Simulation summary

Sr2Ir4GaSi3 (space group P-4m2, no. 115) by DFT-r2SCAN => number of electrons in occupied 3p states per Si atom 2.9, DOS-weighted average of E − E_F over occupied Si 3p states -4.15 eV
Co3Rh (space group Pmm2, no. 25) by DFT-r2SCAN => number of electrons in occupied 3d states per Co atom 7.7, DOS-weighted average of E − E_F over occupied Co 3d states -2.82 eV, number of electrons in occupied 4d states per Rh atom 8.4, DOS-weighted average of E − E_F over occupied Rh 4d states -3.16 eV
C21H10BrClMnNO4 (space group P-1) by r2SCAN+rVV10 => number of electrons in occupied 2p states per N atom 3.5, barycentre of the filled part of the N 2p band referenced to the valence band edge E_v -5.43 eV, number of electrons in occupied 1s states per H atom 0.7, barycentre of the filled part of the H 1s band referenced to the valence band edge E_v -6.06 eV, number of electrons in occupied 3d states per Mn atom 5.8, barycentre of the filled part of the Mn 3d band referenced to the valence band edge E_v -1.49 eV
Ba3CeFe2O8 (space group P-3m1, no. 164) by r2SCAN+U => number of electrons in occupied 3d states per Fe atom 5.7, barycentre of the filled part of the Fe 3d band referenced to the valence band edge E_v -4.83 eV, number of electrons in occupied 2p states per O atom 5.1, barycentre of the filled part of the O 2p band referenced to the valence band edge E_v -2.06 eV
Ba2AlGe2 (space group Ibam, no. 72) by DFT-r2SCAN => number of electrons in occupied 4p states per Ge atom 3.7, DOS-weighted average of E − E_F over occupied Ge 4p states -1.52 eV
Sc5O7 (space group C2/m, no. 12) by DFT-r2SCAN => number of electrons in occupied 3d states per Sc atom 1.3, DOS-weighted average of E − E_F over occupied Sc 3d states -6.00 eV, number of electrons in occupied 2p states per O atom 5.0, DOS-weighted average of E − E_F over occupied O 2p states -6.06 eV
YRh3Ge2 (space group P63/mmc) by DFT-r2SCAN => number of electrons in occupied 4d states per Y atom 2.0, DOS-weighted average of E − E_F over occupied Y 4d states -2.73 eV, number of electrons in occupied 4d states per Rh atom 8.4, DOS-weighted average of E − E_F over occupied Rh 4d states -2.68 eV, number of electrons in occupied 4s states per Ge atom 1.3, DOS-weighted average of E − E_F over occupied Ge 4s states -9.49 eV
C14 TbMg2 by DFT-r2SCAN => number of electrons in occupied 5d states per Tb atom 2.5, DOS-weighted average of E − E_F over occupied Tb 5d states -1.16 eV
Pd8Al2Bi (space group Cm, no. 8) by DFT-r2SCAN => number of electrons in occupied 4d states per Pd atom 9.4, DOS-weighted average of E − E_F over occupied Pd 4d states -2.86 eV, number of electrons in occupied 3p states per Al atom 2.0, DOS-weighted average of E − E_F over occupied Al 3p states -3.57 eV, number of electrons in occupied 6s states per Bi atom 1.7, DOS-weighted average of E − E_F over occupied Bi 6s states -11.55 eV
La3CuAu2 (space group Cmmm) by DFT-r2SCAN => number of electrons in occupied 5d states per La atom 2.2, DOS-weighted average of E − E_F over occupied La 5d states -2.19 eV, number of electrons in occupied 4f states per La atom 0.2, DOS-weighted average of E − E_F over occupied La 4f states -1.82 eV, number of electrons in occupied 3d states per Cu atom 9.7, DOS-weighted average of E − E_F over occupied Cu 3d states -2.89 eV
Y4MgZn2Al (space group R-3m, no. 166) by DFT-r2SCAN => number of electrons in occupied 4d states per Y atom 2.4, DOS-weighted average of E − E_F over occupied Y 4d states -1.50 eV, number of electrons in occupied 3d states per Zn atom 9.9, DOS-weighted average of E − E_F over occupied Zn 3d states -7.01 eV, number of electrons in occupied 3p states per Al atom 2.6, DOS-weighted average of E − E_F over occupied Al 3p states -1.65 eV
CuHg2AlS4 (space group I-4) by DFT-r2SCAN => number of electrons in occupied 3d states per Cu atom 9.8, barycentre of the filled part of the Cu 3d band referenced to the valence band edge E_v -1.33 eV, number of electrons in occupied 5d states per Hg atom 10, barycentre of the filled part of the Hg 5d band referenced to the valence band edge E_v -6.99 eV, number of electrons in occupied 3p states per Al atom 1.6, number of electrons in occupied 3p states per S atom 4.9
Cs2MnRhS4 (space group C2/c) by r2SCAN+rVV10 => number of electrons in occupied 3p states per S atom 4.7, barycentre of the filled part of the S 3p band referenced to the valence band edge E_v -3.20 eV
Sc3Ni8Au (space group R3m, no. 160) by DFT-r2SCAN => number of electrons in occupied 3d states per Sc atom 2.0, DOS-weighted average of E − E_F over occupied Sc 3d states -2.40 eV, number of electrons in occupied 3d states per Ni atom 8.9, DOS-weighted average of E − E_F over occupied Ni 3d states -1.94 eV, number of electrons in occupied 5d states per Au atom 9.6, DOS-weighted average of E − E_F over occupied Au 5d states -5.04 eV
Nb5ZnSb2 (space group I4/mcm, no. 140) by DFT-r2SCAN => number of electrons in occupied 4d states per Nb atom 4.5, DOS-weighted average of E − E_F over occupied Nb 4d states -2.13 eV, number of electrons in occupied 3d states per Zn atom 9.9, DOS-weighted average of E − E_F over occupied Zn 3d states -7.11 eV, number of electrons in occupied 5s states per Sb atom 1.4, DOS-weighted average of E − E_F over occupied Sb 5s states -10.77 eV
Cs2H2Te (space group C2/c, no. 15) by r2SCAN+rVV10 => number of electrons in occupied 5p states per Cs atom 6.0, barycentre of the filled part of the Cs 5p band referenced to the valence band edge E_v -8.54 eV, number of electrons in occupied 1s states per H atom 1.0, barycentre of the filled part of the H 1s band referenced to the valence band edge E_v -7.28 eV, number of electrons in occupied 5s states per Te atom 1.8, barycentre of the filled part of the Te 5s band referenced to the valence band edge E_v -8.78 eV
Ba2Zn4Ge3Si (space group P-4m2) by DFT-r2SCAN => number of electrons in occupied 4p states per Ge atom 3.9, DOS-weighted average of E − E_F over occupied Ge 4p states -2.48 eV, number of electrons in occupied 3p states per Si atom 3.4, DOS-weighted average of E − E_F over occupied Si 3p states -2.75 eV
Tl2FeCrF6 (space group I4/mmm) by r2SCAN+U => number of electrons in occupied 6s states per Tl atom 1.9, barycentre of the filled part of the Tl 6s band referenced to the valence band edge E_v -4.61 eV, number of electrons in occupied 6p states per Tl atom 0.5, barycentre of the filled part of the Tl 6p band referenced to the valence band edge E_v -5.86 eV, number of electrons in occupied 3d states per Fe atom 6.1, barycentre of the filled part of the Fe 3d band referenced to the valence band edge E_v -3.91 eV
CsRb2Bi (space group Fm-3m, no. 225) by r2SCAN+rVV10 => number of electrons in occupied 6p states per Bi atom 4.8, barycentre of the filled part of the Bi 6p band referenced to the valence band edge E_v -0.39 eV
BaPt2BiSb (space group P2_1/m, no. 11) by r2SCAN+rVV10 => number of electrons in occupied 5p states per Ba atom 6.0, DOS-weighted average of E − E_F over occupied Ba 5p states -13.62 eV, number of electrons in occupied 5d states per Pt atom 9.2, DOS-weighted average of E − E_F over occupied Pt 5d states -3.30 eV, number of electrons in occupied 6s states per Bi atom 1.8, DOS-weighted average of E − E_F over occupied Bi 6s states -11.34 eV
Y2Zn2Ga (space group C2/m, no. 12) by DFT-r2SCAN => number of electrons in occupied 4p states per Ga atom 3.1, DOS-weighted average of E − E_F over occupied Ga 4p states -2.24 eV
Ca4Ag3Au2 (space group P-3m1, no. 164) by DFT-r2SCAN => number of electrons in occupied 4d states per Ag atom 9.9, DOS-weighted average of E − E_F over occupied Ag 4d states -4.92 eV, number of electrons in occupied 5d states per Au atom 9.8, DOS-weighted average of E − E_F over occupied Au 5d states -4.85 eV
BaIrSn (space group C2/m, no. 12) by DFT-r2SCAN => number of electrons in occupied 5p states per Sn atom 3.2, DOS-weighted average of E − E_F over occupied Sn 5p states -2.46 eV
Sb2AsTe (space group R-3m, no. 166) by r2SCAN+rVV10 => number of electrons in occupied 4p states per As atom 3.5, DOS-weighted average of E − E_F over occupied As 4p states -3.69 eV, number of electrons in occupied 5s states per Te atom 1.9, DOS-weighted average of E − E_F over occupied Te 5s states -11.84 eV, number of electrons in occupied 5p states per Te atom 4.1, DOS-weighted average of E − E_F over occupied Te 5p states -3.57 eV